First-principles data

When an O atom (bonded to 1 In and 2 Ga at 1.84 to 2.11 Å) (the lower in coupling of 2 such) in amorphous InGaZnO4 of low density (4.75 g/cm³) (defect-free, quenched sample 5) is calculated with HSE06 on r2SCAN geometries (remark: such values missed their lab check; a learned potential made the glass), the ¹⁷O quadrupolar coupling constant C_Q is 5.28 MHz.